Simulation summary

Within r2SCAN meta-GGA, KSrP (R-3m) is found to have a theoretical minimum direct band gap of 1.191 eV.

Within r2SCAN meta-GGA, orthorhombic As<sub>2</sub>Cd<sub>3</sub>PRbZn (Pmm2) (cell parameters taken from RbMg<sub>3</sub>ZnPAs<sub>2</sub>) is found to have an avg. NN distance r<sub>NN</sub> of 2.753 angstrom and a mean distance d<sub>avg</sub> of the 4 nearest atoms from the Cd site of 2.704 angstrom.

Within r2SCAN meta-GGA, monoclinic CrLa<sub>2</sub>MoO<sub>8</sub> (C2) (uniaxial [001] strain of +3%) (remark: without LO-TO splitting) is found to have a highest Γ-point phonon frequency of 882 cm^-1.

Within PET-OMat-S (machine-learned potential), LaSn2Sb (P4/mmm) is found to have a volume per atom of 28 Å3/atom.

rhombohedral SSe<sub>3</sub>Sn<sub>5</sub>Te (R3m) (cell parameters taken from Pb<sub>5</sub>SSe<sub>3</sub>Te) was studied in HSE12, where its theoretical minimum direct band gap equals 0.362 eV.

Cs3RbN6Cl2 (P4) was studied in r2SCAN meta-GGA (remark: doubtful), where its direction-averaged hole mass m<sub>h</sub> (harmonic mean) equals 2.737 m_e.

Within DFT-LDA, trigonal Ge<sub>3</sub>SSe<sub>5</sub> (P3m1) is found to have an electronic density of states near the Fermi level (within about 0.2 eV) of 0.278 states/eV per atom.

rhombohedral Al<sub>3</sub>As<sub>6</sub>PSb<sub>4</sub> (R3m) was studied in optB86b-vdW (remark: doubtful: it includes the strain energy of another functional's geometry), where its formation enthalpy equals 0.0 eV/atom.

Within HSE06 hybrid DFT, ZnAl3 (P-6m2) is found to have a formation enthalpy of 0.1 eV/atom.

rhombohedral AlCTi<sub>2</sub> (R-3m) (-1.5% biaxial strain parallel to (11-20)) was studied in HISS, where its electronic density of states near the Fermi level (within about 0.2 eV) equals 0.228 states/eV per atom, its mean carrier speed at the Fermi energy equals 6.182 10⁵ m/s, its elastic strain energy equals 7.364 meV atom⁻¹ and its direction-averaged in-plane stress σ<sub>ip</sub> (positive for tension) equals -5.913 GPa.

Within EAM (force field), rhombohedral Al<sub>5</sub>W (R32) (uniaxial [1-100] strain of +3.6%) (remark: doubtful: it relaxed to a cell whose proportions differ from the given one's by over 8%) is found to have a lowest zone-center optical phonon frequency (negative if imaginary) of 57.50 cm^-1.

rhombohedral Al<sub>2</sub>AsIn<sub>2</sub>Sb<sub>3</sub> (R3m) was studied in PET-MAD-S 1.6 (machine-learned potential), where its lowest zone-center optical phonon frequency (negative if imaginary) equals 30.71 cm^-1, its isotropic average of the lattice thermal conductivity tensor at 300 K equals 12.08 W m-1 K-1, its lattice contribution to the thermal conductivity normal to the c axis at 300 K equals 14.21 W m-1 K-1, its c-axis κ<sub>lat</sub> at 300 K equals 7.820 W m-1 K-1 and its orientation-averaged phonon thermal conductivity at 300 K for isotopically pure material equals 12.16 W m-1 K-1.

Within vdW-DF3-opt1, rhombohedral Ge<sub>2</sub>Te<sub>3</sub> (R-3m) is found to have a volume per atom of 27 Å3/atom.

Within HISS, trigonal CoLaO<sub>6</sub>Po (P312) is found to have a theoretical minimum direct band gap of 3.958 eV.

Within r2SCAN meta-GGA, cubic vanadium metal (Pm-3n) is found to have an a of 4.763 angstrom, a density ρ of 6.263 g/cm3 and an avg. NN distance r<sub>NN</sub> of 2.452 angstrom. Experimentally, V (Im-3m) has a density of 6 g/cm³ (298 K).

Within MN15-L, L12 Co<sub>3</sub>Ti (-3.6% biaxial strain parallel to (111)) (remark: doubtful) is found to have a total magnetic moment per atom of 0.7 μB/atom.